ScPaV$_{2}$O$_{8}$ in No. 82 by r²SCAN → net magnetic moment 0.17 μB/atom